Simulation summary

Task: estimate the N12-SX result for CsHSe in P21/m.
Answer: calculated smallest valence-to-conduction band gap at the same k-point 3.639 eV and hole effective mass mh* harmonically averaged over directions 1.052 m_0

Task: estimate the PBEsol+D3 result for monoclinic ordered Ba0.2Ca0.8Te in C2/m.
Answer: calculated smallest valence-to-conduction band gap at the same k-point 2.290 eV

Task: estimate the HSE06 result for the (010) facet of monoclinic Ca3Sc2HfAs6 in C2/m (11.8 Å thick film).
Answer: calculated smallest valence-to-conduction band gap at the same k-point 0.994 eV

Q: What does HSE06+D3(BJ) give for a freestanding sheet of trigonal SbSeCl in P3m1 (3 layers thick)?
A: The calculated smallest valence-to-conduction band gap at the same k-point is 0.540 eV.

Task: estimate the rVV10 result for orthorhombic ordered Ga0.5Al0.5As0.5Sb0.5 in Pmm2.
Answer: calculated smallest valence-to-conduction band gap at the same k-point 0.340 eV

Q: What does HISS give for a freestanding sheet of H4NI phase III (2 layers thick)?
A: The calculated smallest valence-to-conduction band gap at the same k-point is 5.541 eV.

Task: estimate the HSE06 result for trigonal RbLi2AcBi2 in P-3m1.
Answer: calculated smallest valence-to-conduction band gap at the same k-point 1.236 eV

Task: estimate the HSE12+SOC result for the (10-10) surface of Ba2MgF6 in P-3m1 (5.0 Å film).
Answer: calculated smallest valence-to-conduction band gap at the same k-point 6.822 eV

Task: estimate the N12-SX result for the (010) surface of AgZnGaSe3 in Cm (8.0 Å film).
Answer: calculated smallest valence-to-conduction band gap at the same k-point 2.475 eV

Task: estimate the r2SCAN+D4 result for the (001) facet of monoclinic lanthanum orthoantimonate (LaSbO4) in C2/c (4.1 Å thick film).
Answer: calculated smallest valence-to-conduction band gap at the same k-point 2.831 eV

Q: What does PBEsol give for tetragonal Rb2K2OBr2 in I4/mmm?
A: The calculated smallest valence-to-conduction band gap at the same k-point is 0.966 eV.

Task: estimate the HSE06 result for CdSnHg2Se4 in Pmn21.
Answer: calculated smallest valence-to-conduction band gap at the same k-point 1.520 eV

Task: estimate the mTASK result for the (010) facet of monoclinic AuAlS2 in P2/c (3.5 Å thick film).
Answer: calculated smallest valence-to-conduction band gap at the same k-point 3.144 eV

Q: What does HSE03 give for the (001) surface of SnGe2Si2 in C2/m (11.0 Å film, hydrogen-capped)?
A: The calculated smallest valence-to-conduction band gap at the same k-point is 1.229 eV.

Task: estimate the TASK result for the (11-20) facet of trigonal Ca2SnTe3 in P-3m1 (4.5 Å thick film).
Answer: calculated smallest valence-to-conduction band gap at the same k-point 3.037 eV

Q: What does r²SCAN give for the (010) facet of monoclinic ordered Cd0.25Zn0.75S0.75Te0.25 in Cm (5.9 Å thick film)?
A: The calculated smallest valence-to-conduction band gap at the same k-point is 2.557 eV.